Calculated properties

According to evGW0 from r2SCAN, CaAl2O4 in P21/m has a lowest direct quasiparticle bandgap at the evGW₀ level of 8.56 eV.

According to DFT-r2SCAN, RbCuO2 in Cmcm has a magnetic moment per atom of 0.00 Bohr magnetons per atom.

According to DFT-r2SCAN, SrIrTeO6 in P312 has a mass density of 6.51 g/cc, a decomposition energy ΔEd (compound minus competing phases) of 28 meV/atom and a cohesive energy (E_coh) of 4.73 eV atom⁻¹.

At the DFT-r2SCAN level, Ga12Si36C36AsN11 in Cm shows a mass density of 4.06 g/cc, a decomposition energy ΔEd (compound minus competing phases) of 91 meV/atom and a cohesive energy (E_coh) of 5.88 eV atom⁻¹.

According to DFT-r2SCAN, antiperovskite La3AlN in Pm-3m has a cell volume per atom of 26.5 A^3/atom.

According to r2SCAN+rVV10, AgHg2AlS4 in I-42m has a bulk modulus of 66 GPa.

At the DFT-r2SCAN level, L12 Ni3Ge shows a mass density of 9.37 g/cc, a decomposition energy ΔEd (compound minus competing phases) of -38 meV/atom, a cohesive energy (E_coh) of 4.69 eV atom⁻¹ and a DOS at EF of 0.48 per eV per atom.

According to DFT-HSE06, Sr3Sn2O7 in Cmcm has a formation energy from the elements of -2.37 eV atom⁻¹.